At the r2SCAN+rVV10 level, tetragonal ZrTl₂Cl₅F (space group I4mm) shows a field gradient Vzz (F) of 0.58 ×10²¹ V/m² and a field gradient's asymmetry (F) of 0.00.
At the DFT-r2SCAN level, monoclinic InZnZr₄ (space group C2/m) shows a field gradient Vzz (Zn) of 6.25 ×10²¹ V/m², a field gradient's asymmetry (Zn) of 0.40, a quadrupole coupling size (Zn) of 18.4 MHz, a highest NQR line (Zn) of 5.37 MHz, a field gradient Vzz (In) of 7.17 ×10²¹ V/m² and a field gradient's asymmetry (In) of 0.47.
At the r2SCAN+U level, Li2LaCeF8 (space group I-4) shows a field gradient Vzz (La) of -7.81 ×10²¹ V/m², a field gradient's asymmetry (La) of 0.00, a quadrupole coupling size (La) of 38.9 MHz and a highest NQR line (La) of 8.34 MHz.
At the r2SCAN+U level, orthorhombic TiYO₃ shows a field gradient Vzz (Y) of -7.34 ×10²¹ V/m², a field gradient's asymmetry (Y) of 0.50, a field gradient Vzz (Ti) of 6.86 ×10²¹ V/m², a field gradient's asymmetry (Ti) of 0.66, a quadrupole coupling size (Ti) of 41.0 MHz and a highest NQR line (Ti) of 8.38 MHz.
At the DFT-r2SCAN level, TiTa3Mn4 (space group P4/mmm) shows a field gradient Vzz (Ti) of -0.61 ×10²¹ V/m², a field gradient's asymmetry (Ti) of 0.00, a quadrupole coupling size (Ti) of 3.67 MHz and a highest NQR line (Ti) of 0.787 MHz.
At the DFT-r2SCAN level, Rh5InAl4 (space group P4/mmm) shows a field gradient Vzz (In) of -6.05 ×10²¹ V/m², a field gradient's asymmetry (In) of 0.00, a quadrupole coupling size (In) of 113 MHz and a highest NQR line (In) of 18.8 MHz.
At the DFT-r2SCAN level, tetragonal Pt₂Pd₆Mg (space group P4₂/mnm) shows a field gradient Vzz (Mg) of 0.33 ×10²¹ V/m², a field gradient's asymmetry (Mg) of 0.46, a quadrupole coupling size (Mg) of 1.61 MHz and a highest NQR line (Mg) of 0.464 MHz.
According to DFT-r2SCAN, Y6NiSe3S2 (space group C2/m) has a field gradient Vzz (Ni) of -1.94 ×10²¹ V/m², a field gradient's asymmetry (Ni) of 0.85, a quadrupole coupling size (Ni) of 7.61 MHz, a highest NQR line (Ni) of 4.24 MHz, a field gradient Vzz (S) of 0.12 ×10²¹ V/m² and a field gradient's asymmetry (S) of 0.96.
According to DFT-r2SCAN, tetragonal Ru₃CoCa₂Si₄ (space group P4̄m2) has a field gradient Vzz (Ca) of -3.13 ×10²¹ V/m², a field gradient's asymmetry (Ca) of 0.08, a quadrupole coupling size (Ca) of 3.09 MHz, a highest NQR line (Ca) of 0.662 MHz, a field gradient Vzz (Co) of -2.33 ×10²¹ V/m² and a field gradient's asymmetry (Co) of 0.00.
According to DFT-r2SCAN, LaYRhCu (space group Amm2) has a field gradient Vzz (La) of 0.94 ×10²¹ V/m², a field gradient's asymmetry (La) of 0.48, a quadrupole coupling size (La) of 4.70 MHz, a highest NQR line (La) of 0.984 MHz, a field gradient Vzz (Y) of 0.57 ×10²¹ V/m² and a field gradient's asymmetry (Y) of 0.77.
At the DFT-r2SCAN level, AcPtGeO6 (space group P312) shows a field gradient Vzz (O) of 10.2 ×10²¹ V/m², a field gradient's asymmetry (O) of 0.94, a quadrupole coupling size (O) of 6.34 MHz and a highest NQR line (O) of 1.70 MHz.
According to r2SCAN+rVV10, monoclinic PSe (space group C2/m) has a field gradient Vzz (P) of -10.2 ×10²¹ V/m², a field gradient's asymmetry (P) of 0.36, a field gradient Vzz (Se) of -47.6 ×10²¹ V/m² and a field gradient's asymmetry (Se) of 0.33.
According to r2SCAN+rVV10, SrLaO2I (space group Cmcm) has a field gradient Vzz (I) of -4.35 ×10²¹ V/m², a field gradient's asymmetry (I) of 0.07, a quadrupole coupling size (I) of 72.4 MHz and a highest NQR line (I) of 21.7 MHz.
At the DFT-r2SCAN level, Co8RhS8 (space group Fm-3m) shows a field gradient Vzz (Co) of -3.23 ×10²¹ V/m², a field gradient's asymmetry (Co) of 0.16, a quadrupole coupling size (Co) of 32.8 MHz, a highest NQR line (Co) of 7.01 MHz, a field gradient Vzz (Rh) of 0.30 ×10²¹ V/m² and a field gradient's asymmetry (Rh) of 0.00.
At the DFT-r2SCAN level, tetragonal In₂Ir₃Mg (space group P4/mmm) shows a field gradient Vzz (Mg) of 0.32 ×10²¹ V/m², a field gradient's asymmetry (Mg) of 0.00, a quadrupole coupling size (Mg) of 1.52 MHz, a highest NQR line (Mg) of 0.457 MHz, a field gradient Vzz (In) of -1.00 ×10²¹ V/m² and a field gradient's asymmetry (In) of 0.00.
According to DFT-r2SCAN, monoclinic AuGeP (space group C2) has a field gradient Vzz (Ge) of 5.33 ×10²¹ V/m², a field gradient's asymmetry (Ge) of 0.06, a quadrupole coupling size (Ge) of 25.3 MHz, a highest NQR line (Ge) of 4.21 MHz, a field gradient Vzz (P) of 4.32 ×10²¹ V/m² and a field gradient's asymmetry (P) of 0.40.
At the DFT-r2SCAN level, orthorhombic PuCrS₃ (space group Pnma) shows a field gradient Vzz (Cr) of -2.60 ×10²¹ V/m², a field gradient's asymmetry (Cr) of 0.65, a quadrupole coupling size (Cr) of 9.42 MHz and a highest NQR line (Cr) of 5.03 MHz.
According to r2SCAN+U, orthorhombic SnFeNiO₄ (space group Imma) has a field gradient Vzz (Sn) of 7.95 ×10²¹ V/m² and a field gradient's asymmetry (Sn) of 0.98.
At the DFT-r2SCAN level, tetragonal CuYAsO (space group P4/nmm) shows a field gradient Vzz (As) of -6.66 ×10²¹ V/m², a field gradient's asymmetry (As) of 0.00, a quadrupole coupling size (As) of 50.0 MHz, a highest NQR line (As) of 25.0 MHz, a field gradient Vzz (O) of 1.31 ×10²¹ V/m² and a field gradient's asymmetry (O) of 0.00.
At the r2SCAN+U level, monoclinic NiP₄O₁₁ (space group P2₁/c) shows a field gradient Vzz (Ni) of -1.51 ×10²¹ V/m², a field gradient's asymmetry (Ni) of 0.35, a quadrupole coupling size (Ni) of 5.93 MHz and a highest NQR line (Ni) of 3.02 MHz.
At the r2SCAN+rVV10 level, orthorhombic GeSeCl₂ (space group Pnna) shows a field gradient Vzz (Ge) of -3.94 ×10²¹ V/m², a field gradient's asymmetry (Ge) of 0.77, a quadrupole coupling size (Ge) of 18.7 MHz, a highest NQR line (Ge) of 2.96 MHz, a field gradient Vzz (Se) of -48.6 ×10²¹ V/m² and a field gradient's asymmetry (Se) of 0.31.
At the r2SCAN+rVV10 level, hexagonal AgRbTe (space group P6₃/mmc) shows a field gradient Vzz (Rb) of -1.59 ×10²¹ V/m², a field gradient's asymmetry (Rb) of 0.00, a quadrupole coupling size (Rb) of 5.12 MHz, a highest NQR line (Rb) of 2.56 MHz, a field gradient Vzz (Ag) of 17.2 ×10²¹ V/m² and a field gradient's asymmetry (Ag) of 0.00.
According to r2SCAN+rVV10, orthorhombic C₇H₆N₂O₂S (space group Pna2₁) has a field gradient Vzz (S) of 18.5 ×10²¹ V/m², a field gradient's asymmetry (S) of 0.78, a quadrupole coupling size (S) of 31.0 MHz and a highest NQR line (S) of 17.0 MHz.
According to DFT-r2SCAN, tetragonal Pa₂CeCaO₈ (space group I4̄m2) has a field gradient Vzz (O) of -1.47 ×10²¹ V/m², a field gradient's asymmetry (O) of 0.24, a quadrupole coupling size (O) of 0.909 MHz and a highest NQR line (O) of 0.270 MHz.
At the DFT-r2SCAN level, HfRhPtCu (space group Pmmm) shows a field gradient Vzz (Cu) of -2.99 ×10²¹ V/m², a field gradient's asymmetry (Cu) of 0.09, a quadrupole coupling size (Cu) of 15.9 MHz and a highest NQR line (Cu) of 7.96 MHz.
According to DFT-r2SCAN, hexagonal Rh₆LaGe₄ (space group P6̄m2) has a field gradient Vzz (La) of -5.19 ×10²¹ V/m², a field gradient's asymmetry (La) of 0.00, a quadrupole coupling size (La) of 25.9 MHz and a highest NQR line (La) of 5.54 MHz.
According to r2SCAN+U, Na2BaNpF8 (space group I-4m2) has a field gradient Vzz (Ba) of -6.05 ×10²¹ V/m², a field gradient's asymmetry (Ba) of 0.00, a quadrupole coupling size (Ba) of 34.5 MHz, a highest NQR line (Ba) of 17.3 MHz, a field gradient Vzz (F) of 4.19 ×10²¹ V/m² and a field gradient's asymmetry (F) of 0.20.
According to r2SCAN+U, monoclinic Cr₂FeKO₈ (space group C2/m) has a field gradient Vzz (Cr) of 0.86 ×10²¹ V/m², a field gradient's asymmetry (Cr) of 0.55, a quadrupole coupling size (Cr) of 3.13 MHz and a highest NQR line (Cr) of 1.64 MHz.
According to DFT-r2SCAN, tetragonal ZnAgHf (space group P4/nmm) has a field gradient Vzz (Zn) of -0.92 ×10²¹ V/m², a field gradient's asymmetry (Zn) of 0.00, a quadrupole coupling size (Zn) of 2.71 MHz and a highest NQR line (Zn) of 0.812 MHz.
At the DFT-r2SCAN level, M-TaHoO₄ shows a field gradient Vzz (Ta) of -26.0 ×10²¹ V/m², a field gradient's asymmetry (Ta) of 0.23, a quadrupole coupling size (Ta) of 1992 MHz and a highest NQR line (Ta) of 424 MHz.
According to DFT-r2SCAN, tetragonal Rh₂CaGe₂ (space group I4/mmm) has a field gradient Vzz (Ca) of -2.03 ×10²¹ V/m², a field gradient's asymmetry (Ca) of 0.00, a quadrupole coupling size (Ca) of 2.00 MHz, a highest NQR line (Ca) of 0.429 MHz, a field gradient Vzz (Rh) of -0.26 ×10²¹ V/m² and a field gradient's asymmetry (Rh) of 0.00.
According to DFT-r2SCAN, FrCuO2 (space group Cmcm) has a field gradient Vzz (O) of -10.9 ×10²¹ V/m², a field gradient's asymmetry (O) of 0.10, a quadrupole coupling size (O) of 6.76 MHz and a highest NQR line (O) of 2.03 MHz.